Simulation summary

Crystal & Space group & Case & Method & Result \\
\hline
Cu$_2$RhLa & Pmmn, orthorhombic & - & r²SCAN & single-crystal elastic constant C44 33.2 GPa; single-crystal elastic constant C55 26.2 GPa; single-crystal elastic constant C66 44.0 GPa \\
Ta$_3$PuCs$_2$O$_{12}$ & R$\bar{3}$m, rhombohedral & - & r²SCAN & formation energy -2.82 eV/atom \\
NiIrSi & Pnma & - & r²SCAN & ε$_2$^inter(0.5 eV) 59; ε$_2$^inter(0.75 eV) 47; ε$_2$^inter(1 eV) 39; ε$_2$^inter(1.25 eV) 37; ε$_2$^inter(1.5 eV) 32; ε$_2$^inter(2 eV) 24 \\
HfPt2Zn & I4/mmm & - & r²SCAN & Hf–Pt nearest-neighbor distance 2.80 Å; Pt–Zn nearest-neighbor distance 2.80 Å \\
Ga$_2$Pt$_4$FeMn & P4/mmm, tetragonal & - & r²SCAN & density 14.8 g/cm³ \\
PdAuZnIn & F-43m & - & r²SCAN & indium 5s occupation number per atom 1.3; band center ε_5s − E$_F$ of occupied In states -6.73 eV; indium 5p occupation number per atom 2.7; band center ε_5p − E$_F$ of occupied In states -3.91 eV \\
RbGeIBr2 & P21/m & - & r²SCAN+rVV10 & avg. Bader charge (Rb) 0.85 e; avg. Bader charge (Ge) 0.84 e; avg. Bader charge (I) -0.50 e; avg. Bader charge (Br) -0.60 e \\
Al$_2$InRh$_2$NiHf$_3$ & Amm2, orthorhombic & - & r²SCAN & ρ × λ (worst axis) 46.1 ×10⁻¹⁶ Ω m² \\
V$_2$ZnSrO$_7$ & P2$_1$/c, monoclinic & - & r²SCAN & V–O nearest-neighbor distance 1.65 Å; Zn–O nearest-neighbor distance 1.95 Å; Sr–O nearest-neighbor distance 2.52 Å \\
monoclinic TcNaBr5 & C2/c & - & r²SCAN+rVV10 & energy above the ground-state hull 40 meV atom⁻¹; cohesive energy 3.05 eV/atom; density 4.33 g/cm³ \\
C$_{17}$H$_{18}$FeO & P1, triclinic & iron-57 Mössbauer spectra & r²SCAN+rVV10 & average isomer shift relative to α-Fe 0.41 mm/s \\
Cu$_7$Pd & Fm$\bar{3}$m, cubic & - & r²SCAN & density of electronic states at ε$_F$ 0.26 per eV per atom \\